DFT results

Q: What does r2SCAN give for the (1-10) facet of triclinic Sr8LaZr7O24 (P-1)?
A: The γ_surf is 1.14 J/m2.